Simulation summary

formula  space group  functional  average nearest-neighbor distance around Ni (CN = 12) [Å]  average nearest-neighbor distance around Pd (CN = 12) [Å]
Ti2Ni2Pd  C2/m  DFT-PBEsol  2.642  2.675